Calculated properties

ordered ScAl0.25Ga0.75 (space group Cm), under 20 GPa by GGA-PBEsol -> frequency of the lowest Γ-point optical mode (negative values denote imaginary frequencies) -44.74 1/cm
WMo2S2Se4 (space group Cm), uniaxial ε_[010] = +2.4%, ε⊥ = 0 by GFN1-xTB (tight binding) -> frequency of the lowest Γ-point optical mode (negative values denote imaginary frequencies) 77.58 1/cm
CsBe4P3 (space group P4/mmm) by MACE-MPA-0 (machine-learned potential) -> frequency of the lowest Γ-point optical mode (negative values denote imaginary frequencies) 72.84 1/cm
Fe2C (space group I4/mcm) by GGA-PBEsol -> frequency of the lowest Γ-point optical mode (negative values denote imaginary frequencies) 109.7 1/cm
HfNi3Zn4 (space group I4/mmm), on the lattice of HfTi3Zn4 by r²SCAN -> frequency of the lowest Γ-point optical mode (negative values denote imaginary frequencies) -40.53 1/cm
Hf2Mn3Ir (space group R-3m), (11-20) plane strained biaxially by -2% by GGA-PBEsol (remark: not the ground state; doubtful) -> frequency of the lowest Γ-point optical mode (negative values denote imaginary frequencies) 99.77 1/cm
Cs2CaCl2I2 (space group I4/mmm), +1.5% uniaxial strain parallel to [100] by GGA-PBEsol -> frequency of the lowest Γ-point optical mode (negative values denote imaginary frequencies) 28.68 1/cm, average high-frequency dielectric constant 3.100, isotropically averaged refractive index n(λ → ∞) 1.761
ZrRhCuSi2 (space group I-4m2) by PET-OMat-S (machine-learned potential) -> frequency of the lowest Γ-point optical mode (negative values denote imaginary frequencies) 129.0 1/cm
Ti2TaS5Se (space group P3m1), at 3 GPa by rVV10 -> frequency of the lowest Γ-point optical mode (negative values denote imaginary frequencies) 35.22 1/cm
CdHgZn4S6 (space group P3m1) by HSE06 -> frequency of the lowest Γ-point optical mode (negative values denote imaginary frequencies) 26.86 1/cm
Ba2PbSnO6 (space group C2/m) by PET-MAD-S 1.6+D3(BJ) (machine-learned potential) -> frequency of the lowest Γ-point optical mode (negative values denote imaginary frequencies) -26.81 1/cm
Ni2AgGa (space group I4/mmm) by PET-OMat-S (machine-learned potential) -> frequency of the lowest Γ-point optical mode (negative values denote imaginary frequencies) 138.2 1/cm
Ca3SSe2 (space group P-3m1) by GGA-PBEsol -> frequency of the lowest Γ-point optical mode (negative values denote imaginary frequencies) 98.88 1/cm, average high-frequency dielectric constant 5.648, mean phonon thermal conductivity κph at a temperature of 300 K 8.264 W/m-K, lattice thermal conductivity κ⊥ (normal to c) at 300 K 8.587 W/m-K, c-axis lattice thermal conductivity at 300 K 7.618 W/m-K, lattice thermal conductivity (κxx + κyy + κzz)/3 at 300 K with one isotope per element 8.691 W/m-K
NiAuAgIn (space group I-4m2) by r²SCAN (remark: doubtful: differences from other cells or methods may come from unequal k-meshes, smearings or other settings) -> frequency of the lowest Γ-point optical mode (negative values denote imaginary frequencies) 104.4 1/cm
PoTeSe4 (space group P2/m), +1.8% shear strain between [100] and [010] by LDA -> frequency of the lowest Γ-point optical mode (negative values denote imaginary frequencies) 20.04 1/cm
InCuSn (space group F-43m) by HSEsol -> frequency of the lowest Γ-point optical mode (negative values denote imaginary frequencies) 119.0 1/cm
EuLa2Ga3 (space group P4/mmm) by r²SCAN -> frequency of the lowest Γ-point optical mode (negative values denote imaginary frequencies) 57.52 1/cm
Nb3AsP2 (space group P-6m2) by GGA-PBEsol -> frequency of the lowest Γ-point optical mode (negative values denote imaginary frequencies) 155.6 1/cm
InGa2Al3As4Sb2 (space group Cm) by PET-OMAD-S (machine-learned potential) -> frequency of the lowest Γ-point optical mode (negative values denote imaginary frequencies) 39.26 1/cm
CoPdCu2In (space group P3m1), at the lattice parameters of CoPdAu2In by r²SCAN -> frequency of the lowest Γ-point optical mode (negative values denote imaginary frequencies) 59.85 1/cm
BaAs (space group P-6m2), at the lattice parameters of BaSb by GGA-PBEsol -> frequency of the lowest Γ-point optical mode (negative values denote imaginary frequencies) 52.20 1/cm
IrSF (space group P3m1), at 2 GPa by PBEsol+D3(BJ)-ATM+SOC -> frequency of the lowest Γ-point optical mode (negative values denote imaginary frequencies) 245.2 1/cm
Ni3PtAl4 (space group Pmmm) by r²SCAN -> frequency of the lowest Γ-point optical mode (negative values denote imaginary frequencies) 56.00 1/cm
AcBr2I (space group Cmcm), +1% uniaxial strain parallel to [010] by r²SCAN -> frequency of the lowest Γ-point optical mode (negative values denote imaginary frequencies) 39.94 1/cm, average high-frequency dielectric constant 4.247, isotropically averaged refractive index n(λ → ∞) 2.061